Formula, Symmetry, Case, Theory, Remark, Result
gas-phase ligand exchange Rh(acac)(cod) + SiH2Cl2 → RhH(cod) + SiHCl2OC(CH3)(CHC(CH3)(O)), -, "acac: acetylacetonate, cod: 1,5-cyclooctadiene", PW6B95-D3(BJ) on a saddle from the learned potential OrbMol-v2, not checked against measurements; DFT didn't confirm this saddle, electronic energy of the singlet transition state relative to the separated reactants 96.3 kJ/mol
GaP (F-43m) with Cd replacing 1.56% of the Ga atoms (3.9×10²⁰ cm⁻³), -, "regularly spaced neutral dopants, constrained to the pristine r2SCAN cell, no SO coupling", TASK on r2SCAN geometries, not checked against measurements, Fermi energy below the valence band edge for jellium doping of the pure host to the same hole density 0.145 eV
dissociation of adsorbed SiCl2I to adsorbed SiCl2 and I on Sc/Si-terminated ScSi(010) (unit cell with c < a < b), -, -, harmonic transition-state theory on optB88-vdW//rev-vdW-DF2, the same calculation in rev-vdW-DF2 missed its lab check on barriers; further bonds break past the saddle, base-10 logarithm of the forward reaction rate constant in s⁻¹ at 200 °C 11.6; base-10 logarithm of the forward reaction rate constant in s⁻¹ at 300 °C 11.7; base-10 logarithm of the forward reaction rate constant in s⁻¹ at 400 °C 11.8; log10 of the reverse reaction rate per site in s⁻¹ at unit coverages and 300 °C 0.7
BN, F-43m, "C on N's site next to S on N's site, charge +1, spin 1/2, about Cs symmetry, nucleus: S with 4 B at 1.79 to 1.81 Å, part of the defect, 2.5 Å from the atom with the most spin", PBEsol on HSE06 geometries, -, e²Qq/h of ³³S -5.48 MHz; spin density integrated over the atom's Voronoi cell 0.077 electrons
cubic ordered In0.25Al0.75P, P-43m, "Ar interstitial defect, chemically ordered alloy, elemental reservoirs (Δμ_i = 0 for all species)", rev-vdW-DF2 with HSE06 band edges, a lower state may be missing; not checked against measurements, formation energy ΔE_f with the Fermi level at the center of the bandgap 4.69 eV; equilibrium charge state for a mid-gap Fermi level 0.00 e
"gallium zinc oxide (amorphous, 1 Ga per 1 Zn)", -, "O atom (bonded to 3 Ga at 1.83 to 1.89 Å), pristine structure from quench run 7", HSE06 on r2SCAN geometries, such values missed their lab check; a learned potential made the glass, ¹⁷O QCC (C_Q) 5.20 MHz
monoclinic hafnia, -, "Lu replacing Hf neighboring Ti replacing Hf, charge +2, spin 3/2, about C1 symmetry, nucleus: Hf with 7 O at 2.03 to 2.29 Å, 2.29 Å from the atom with the most spin", DFT-HSE06, hardly checked against measurements for such a metal; the isotropic part lacks core polarization, Hf-177 isotropic HFCC -10.4 MHz; dipolar ¹⁷⁷Hf hyperfine coupling constant T (A∥ = a_iso + 2T) -0.14 MHz
gaseous SnOCl2, -, name: dichlorooxotin, binary-encounter-Bethe (BEB) theory on G0W0 levels//ωB97X-D3(BJ), this method missed its lab check, maximum total electron-impact ionization cross section 11.8 Å²
cubic silicon, Fd-3m, "Se_Si at the perfect screw dislocation, Burgers vector 1/2⟨110⟩, line along ⟨110⟩, core structure: glide set, reconstructed with a double period, one defect per 15.4 Å of line", DFT-r2SCAN, "this method missed its lab check; the clean core has a lower form, which was corrected for", "segregation energy to the dislocation with E_F at VBM + 0.21 eV, sign chosen so that positive means attraction 0.97 eV; segregation energy to the dislocation with E_F at VBM + 0.57 eV, sign chosen so that positive means attraction 1.19 eV"
clean Rh(111), -, "ordered monolayer of the thiol C10H5F17S (R-SH → RS* + ½ H2, R = 1H,1H,2H,2H-perfluorodecyl), surface density 2.3 molecules per nm², 1 in each cell", rev-vdW-DF2, this kind of calculation missed its lab check, "monolayer height, measured from the uncoated surface's highest atom to the molecules' highest atom with H omitted 10.1 angstrom"
gaseous S(OH), -, name: hydroxosulfur, binary-encounter-Bethe (BEB) theory on G0W0 levels//ωB97X-D3(BJ), this method missed its lab check, maximum total electron-impact ionization cross section 5.64 Å²
CoAl(110)/FE-ZrO2(001) (Pca2_1)/CoAl(110) junction at zero bias (short circuit), -, "8 cation planes thick, CsCl-type CoAl strained to fit the film, abrupt single-domain model, polarization counted from cubic fluorite, polarized from bottom to top, with one O moved from the film's outermost layer into the electrode at the top interface, one per 80 Å², neutral cell, planes counted from the interface that the polarization points away from", r2SCAN+rVV10, not checked against measurements; the electrode is strained by up to 6.5%, electronic density of states D(E_F) in cation layer 1 0.037 per eV per cation; electronic density of states D(E_F) in cation layer 2 0.0027 per eV per cation; electronic density of states D(E_F) in cation layer 3 0.00012 per eV per cation; electronic density of states D(E_F) in cation layer 4 1.1e-05 per eV per cation; electronic density of states D(E_F) in cation layer 5 2.9e-05 per eV per cation; electronic density of states D(E_F) in cation layer 6 0.00032 per eV per cation